Simulation summary

* the aqueous cleavage of the Si-Si bond of SiH2F-SiH3 (a cluster model of silicon) by OH⁻, 3 further explicit waters, etchant at 1 mol/L, associative path: PBE0-D3(BJ)/SMD//B3LYP-D4 (remark: this method missed its lab check; in ωB97M-V/SMD it lies below a neighboring minimum, so is no barrier from that side) free energy of the H-transfer transition state TS3 relative to the isolated reactants at 25 °C -7.3 kJ/mol
* aqueous cleavage of the B-N bond of B(OH)2-NHB(NH2)2 (a cluster model of boron nitride) by acid hydrolysis with H3O⁺, 3 additional explicit H₂O, etchant at 1 mol L⁻¹, associative reaction path: ωB97M-V/C-PCM//B3LYP-D4 (remark: this method missed its lab check; in ωB97M-V/SMD it lies below a neighboring minimum, so is no barrier from that side) ΔG(TS3, B–N cleavage) vs. separated reactants at 25 °C 14.5 kJ/mol
* OH⁻-induced splitting of Si(OH)₃-NHCH₃ (SiCN model cluster) at its Si–N bond under aqueous conditions, 3 additional explicit H₂O, etchant at 1 mol L⁻¹, associative reaction path: ωB97M-V/C-PCM//B3LYP-D4 (remark: this method missed its lab check; in ωB97M-V/SMD it lies below a neighboring minimum, so is no barrier from that side) free energy of the H-transfer transition state TS3 relative to the isolated reactants at 25 °C -0.2 kJ/mol
* Si–N bond cleavage by F⁻ in the silicon nitride cluster model Si(OH)₃-NH₂ in aqueous solution, 2 additional explicit H₂O, etchant at 1 mol L⁻¹, associative reaction path: PBE0-D3(BJ)/SMD//B3LYP-D4 (remark: this method missed its lab check; in ωB97M-V/SMD it lies below a neighboring minimum, so is no barrier from that side) free energy of the H-transfer transition state TS3 relative to the isolated reactants at 25 °C 16.6 kJ/mol